{"formula": "C8H7PO2", "sg": "P21", "xc": "r²SCAN+D3(BJ)", "formation energy [eV/atom]": -0.16}
{"formula": "yttrium uranium oxide (Y6UO12)", "sg": "R-3", "xc": "MACE-MPA-0 (machine-learned potential)", "formation energy [eV/atom]": -3.70}
{"formula": "Hf-Ru-Ni compound Hf3Ru2Ni", "sg": "I4/mmm", "case": "I4/mmm order with 56% unlike pairs", "xc": "MS0", "remark": "doubtful: it includes the strain energy of another functional's geometry", "formation energy [eV/atom]": -0.69}
{"formula": "LaAu2ScO4", "sg": "C2/m", "xc": "DFT-PBEsol", "formation energy [eV/atom]": -2.20}
{"formula": "sodium strontium tin selenide (Na2SrSnSe4)", "sg": "I-42m", "xc": "DFT-PBEsol", "formation energy [eV/atom]": -1.05}
{"formula": "indium gallium aluminum nitride (InGa4Al2N7)", "sg": "R3m", "xc": "DFT (LDA)", "remark": "doubtful: it includes the strain energy of another functional's geometry", "formation energy [eV/atom]": -1.11}
{"formula": "Rh3Ag2", "sg": "R-3m", "xc": "DFT (r2SCAN)", "formation energy [eV/atom]": 0.11}
{"formula": "Sc-Ru-Ni-Zn compound Sc4RuNi2Zn", "sg": "R-3m", "xc": "DFT-PBEsol", "formation energy [eV/atom]": -0.49}
{"formula": "iron iridium silicide (Fe3IrSi4)", "sg": "R3", "xc": "DFT-PBEsol", "formation energy [eV/atom]": -0.63}
{"formula": "cerium gallium oxide (CeGaO3)", "sg": "Pm-3m", "xc": "DFT (r2SCAN)", "formation energy [eV/atom]": -2.89}
{"formula": "Fe-Ni compound Fe3Ni2", "sg": "P-3m1", "xc": "PET-OMat-S (machine-learned potential)", "formation energy [eV/atom]": 0.29}
{"formula": "Mg4SSe2Te", "sg": "I-42m", "xc": "SCAN+rVV10", "formation energy [eV/atom]": -1.36}
{"formula": "lead zinc osmium oxide (Pb2ZnOsO6)", "sg": "I4/m", "xc": "DFT (LDA)", "remark": "doubtful: it includes the strain energy of another functional's geometry", "formation energy [eV/atom]": -1.41}
{"formula": "Ti-Co-Zn compound Ti4CoZn3", "sg": "P4/mmm", "xc": "RPA@PBEsol", "remark": "doubtful: it includes the strain energy of another functional's geometry", "formation energy [eV/atom]": -0.22}
{"formula": "zinc europium antimonide (Zn2EuSb2)", "sg": "P-3m1", "xc": "hybrid DFT (HSE06)", "remark": "doubtful: it includes the strain energy of another functional's geometry", "formation energy [eV/atom]": -0.59}
{"formula": "Cu2MnSSe3Si", "sg": "Cm", "xc": "DFT-PBEsol", "formation energy [eV/atom]": -0.35}